Compound & Space group & Theory & Remark & Heat of formation [eV atom⁻¹] \\
\hline
magnesium aluminum indium selenide (MgAlInSe4) & Imma & r2SCAN & - & -1.00 \\
barium zirconium fluoride (BaZrF6) & Fm-3m & LDA & - & -4.07 \\
Sc-Rh-Pt compound ScRhPt2 & P4/mmm & LDA & doubtful: it includes the strain energy of another functional's geometry & -0.94 \\
Sr3GeO5 & P-43m & PBEsol & - & -2.60 \\
cesium magnesium antimonide (CsMg4Sb3) & P4/mmm & r2SCAN & - & -0.64 \\
zirconium titanium oxide (Zr2TiO) & C2/c & r2SCAN+D3(BJ)-ATM & - & -1.50 \\
Ta-Ir-Rh-Ni compound TaIrRhNi & Pmmm & LDA & - & -0.55 \\
indium aluminum sulfide (InAlS3) & R3m & MS0 & doubtful: it includes the strain energy of another functional's geometry & -0.90 \\
potassium zinc cadmium arsenide (KZn2Cd2As3) & R-3m & PBEsol & - & -0.18 \\
magnesium mercury selenide (MgHg2Se3) & P6_3mc & BLYP+SOC & doubtful: it includes the strain energy of another functional's geometry & -0.50 \\
Y-Pt-Ag compound YPt2Ag3 & Imm2 & LDA & doubtful: it includes the strain energy of another functional's geometry & -0.44 \\
Ba-Mn-Bi compound BaMn2Bi2 & P-3m1 & SCAN & not the ground state; doubtful: it includes the strain energy of another functional's geometry & -0.37 \\
K-Sr-La-Ca compound K2SrLa3Ca6 & I4mm & r2SCAN & - & 0.14 \\
MgPSe & Pmn21 & LDA & doubtful: it includes the strain energy of another functional's geometry & -0.45 \\
Ca2HgNBi & P4/mmm & PET-OMAD-S (machine-learned potential) & - & -0.63 \\
calcium cadmium zinc telluride (CaCd2Zn2Te5) & R3m & optB88-vdW & doubtful: it includes the strain energy of another functional's geometry & -0.59 \\